{"compound": "Ag1 Cd1 Cs1 Te2", "space_group": "I-4m2, no. 119", "method": "DFT (r2SCAN)", "mh* (harmonic average over directions) [m_e]": 0.483}
{"compound": "InGa2Al2P3Sb2", "space_group": "Cm", "method": "r2SCAN+D3(BJ)", "mh* (harmonic average over directions) [m_e]": 0.289, "energy of mixing ΔE_mix (reference states: Ga3Al2P3Sb2 and In3Al2P3Sb2, both in space group Imm2) [meV per atom]": 12.74}
{"compound": "Ge1 O7 Si1 Sn1 Ti1", "space_group": "P1, no. 1", "method": "TASK", "mh* (harmonic average over directions) [m_e]": 1.733}
{"compound": "Mg4 O1 Te7", "space_group": "R3, no. 146", "method": "DFT-PBEsol", "mh* (harmonic average over directions) [m_e]": 0.387, "maximum phonon frequency at Γ (simulation cell) [cm-1]": 399.2}